{"compound": "monoclinic HfO2", "space_group": "P21/c", "system": "Co on Hf's site, charge 0, spin 5/2, about C1 symmetry, nucleus: O with 1 Co at 2.06 Å and 3 Hf at 2.12 to 2.22 Å, 2.06 Å from the atom with the most spin", "method": "DD-PBE0 on HSE06 geometries", "remark": "a lower, rearranged state exists", "¹⁷O hyperfine coupling (Axx + Ayy + Azz)/3 [MHz]": -10.7, "uniaxial hyperfine constant b of the oxygen-17 nucleus (A∥ = a + 2b) [MHz]": -2.99, "¹⁷O quadrupole coupling constant [MHz]": -1.86, "spin-up minus spin-down electron count in the atom's Voronoi cell [electrons]": 0.087}
{"compound": "alpha-quartz SiO2", "system": "P(Si)–P(Si) center, charge +1, spin 1/2, about C1 symmetry, nucleus: O with 2 P at 1.50 to 1.93 Å, 1.93 Å from the atom with the most spin", "method": "r2SCAN on HSE06 geometries", "remark": "this charge is never the stable one; in a test radical the isotropic part was over 25% off the all-electron value", "¹⁷O hyperfine coupling (Axx + Ayy + Azz)/3 [MHz]": -214, "uniaxial hyperfine constant b of the oxygen-17 nucleus (A∥ = a + 2b) [MHz]": -24.8}